MgZnSSe (Cm), Li substituting for Zn (site 1 of 3), 1 in 9
functional: DFT-HSE06
remark: doubtful: it includes the strain energy of another functional's geometry
substitution energy: 1.09 eV

ordered ZrCuGe₀.₅Si₀.₅P (P4̄m2), neutral Ge antisite on the Si site, relative to the pure elements, supercell of 32 atoms
functional: r2SCAN+SOC
remark: doubtful: it includes the strain energy of another functional's geometry
formation energy: 0.10 eV

PtVSe₄, P-on-Se substitution (site 3 of 4) in a sheet, with 3.12% phosphorus
functional: HSEsol
electron affinity: 4.67 eV

YAlO3, (010) film, about 11 Å thick (on the ordered crystal's own axes), with S for the outermost O
functional: HISS
calculated smallest direct gap: 3.616 eV

RhMnCl₆ (C2), sheet, 1 monolayer
functional: rev-vdW-DF2
net magnetic moment: 0.50 μB per atom

HgCd₂SSe₂ (P3m1), (112̄0) face, film thickness 10.6 Å
functional: TASK
electron affinity: 3.96 eV

Hf6ZnSn2 (P-62m), (10-10) surface, 19.8 Å film
functional: r2SCAN+SOC
remark: doubtful: it includes the strain energy of another functional's geometry
surface energy: 1.94 J/m²

Sn₃TeSe₃ (P2₁/m)
functional: DFT-r2SCAN
calculated band gap: 0.00 eV

W₂TaTi (Imm2)
functional: vdW-DF2
volume: 17.6 Å³ per atom

ordered Mo₁.₅W₀.₅O₃ (R3)
functional: DFT-HSE06
density of states within about 0.4 eV of the Fermi level: 0.103 states/eV per atom

Bi₄Sb₂SeTe₈ (Cm)
functional: BEEF-vdW
mean electron effective mass: 0.12 electron masses

zeta′-SnAu₅, Pd-on-Sn substitution, substituted fraction x = 1/4
functional: DFT-PBEsol
remark: doubtful
density of states within about 0.4 eV of the Fermi level: 0.361 states/eV per atom